Simulation summary

Calculations on Sc<sub>3</sub>In<sub>3</sub>HfSe<sub>8</sub> [R-3m, no. 166] with BEEF-vdW yield a Debye temperature from elastic constants of 225.0 K.

Calculations on CsGdSeS [P2/m] with PBEsol yield a Debye temperature from elastic constants of 220.1 K.

Calculations on Sr<sub>4</sub>Al<sub>5</sub>Ga [Amm2, no. 38] with PBEsol yield a Debye temperature from elastic constants of 289.4 K.

Calculations on infinite-layer SrCuO2 [P4/mmm] with PBEsol yield a Debye temperature from elastic constants of 490.8 K.

Calculations on NbS [I41md] with r²SCAN yield a Debye temperature from elastic constants of 519.4 K.

With r²SCAN, we obtain for Pb<sub>5</sub>CdSe<sub>3</sub>S<sub>3</sub> [P4/mmm, no. 123] a Debye temperature from elastic constants of 208.2 K.

Calculations on InGa2NAsP [Pm] with SevenNet-0 (machine-learned potential) yield a Debye temperature from elastic constants of 284.8 K.

Calculations on ZrV<sub>2</sub>S [Cmcm, no. 63] with PBEsol yield a Debye temperature from elastic constants of 552.8 K.

Calculations on Pb<sub>2</sub>MgSi<sub>2</sub>O<sub>7</sub> [P-42<sub>1</sub>m, no. 113] with r²SCAN yield a Debye temperature from elastic constants of 350.6 K.

Calculations on Bi<sub>3</sub>Sb<sub>2</sub>Se [Immm, no. 71] with r²SCAN yield a Debye temperature from elastic constants of 142.7 K.

With PBEsol, we obtain for SrIrPd [Imma, no. 74] a Debye temperature from elastic constants of 279.3 K.

With r²SCAN, we obtain for Ba<sub>2</sub>Pd<sub>2</sub>Ag [C2/c, no. 15] (same cell size and shape as Sr<sub>2</sub>Pd<sub>2</sub>Ag) a Debye temperature from elastic constants of 185.1 K.

With PBEsol, we obtain for Nb<sub>2</sub>TaW<sub>6</sub> [C2/m, no. 12] a Debye temperature from elastic constants of 351.4 K.

Calculations on Sr2ZrHfO6 [C2/m] with PBEsol yield a Debye temperature from elastic constants of 496.4 K.

With PBEsol, we obtain for Cr<sub>3</sub>W<sub>6</sub>Ta<sub>2</sub> [C2/m, no. 12] a Debye temperature from elastic constants of 366.7 K.

Calculations on Mg3ZnSTeSe2 [Amm2] with r²SCAN yield a Debye temperature from elastic constants of 258.3 K.

Calculations on In2AlP2As [Cm] (on the lattice of In2GaP2As) with r²SCAN yield a Debye temperature from elastic constants of 331.2 K.

With PBEsol, we obtain for SrAuAs [P-6m2, no. 187] a Debye temperature from elastic constants of 225.6 K.

With PBEsol, we obtain for MgCdZnHgSe4 [Pmm2] a Debye temperature from elastic constants of 195.1 K.

With r²SCAN, we obtain for Cs<sub>2</sub>MgClI<sub>3</sub> [Immm, no. 71] a Debye temperature from elastic constants of 116.7 K.

With PET-OMat-S (machine-learned potential), we obtain for Ti<sub>4</sub>PdCu [Cmmm, no. 65] a Debye temperature from elastic constants of 322.5 K.

Calculations on GeN [Pnnm] with WC yield a Debye temperature from elastic constants of 434.6 K.

With PBEsol, we obtain for LiGa<sub>3</sub>As<sub>2</sub>Se<sub>2</sub> [P-4m2, no. 115] a Debye temperature from elastic constants of 271.9 K.

With PBEsol, we obtain for Ti<sub>3</sub>HfC<sub>3</sub> [Cmcm, no. 63] a Debye temperature from elastic constants of 641.9 K.